Crystal & Symmetry & Method & one-dimensional root-mean-square displacement of germanium at 298 K from r2SCAN [Å] \\
\hline
V3Ru5CuGe & R-3m & r2SCAN, harmonic & 0.062 \\